Task: estimate the RPA+ on r2SCAN's orbitals result for diffusion of interstitial magnesium in HfO2 (polar orthorhombic, 2+ charge state) (remark: this method missed its lab check).
Answer: migration barrier along [0 0 1] 2.28 eV

Task: estimate the RPA+ on HSE06's orbitals result for diffusion of interstitial nickel in CSi (3C, neutral charge state) (remark: this method missed its lab check).
Answer: Em (3D) 2.43 eV

Task: estimate the r2SCAN result for diffusion of interstitial silver in O2Ti (I41/amd) (anatase, 1+ charge state).
Answer: Em (3D) 0.83 eV

Q: What does RPA+ on r2SCAN's orbitals give for Zn migration by the interstitial mechanism in BN (hexagonal, charge +2) (remark: this method missed its lab check)?
A: The migration barrier in the (0 0 1) plane is 0.32 eV.